DFT results

Within RPBE//r2SCAN+rVV10, the reaction Ru(tmm)(CO)3 → RuC6H6O2* + CO* (Ru(tmm)(CO)3 = tricarbonyl(trimethylenemethane)ruthenium) on (110)-oriented Mo with a (2×1) superstructure of O in threefold hollows (one O per two surface Mo atoms) (slab cell with a surface area of 1.12 nm²) (remark: not checked against measurements) is found to have a ΔE, separated reactants → adsorbed products of 1.41 eV.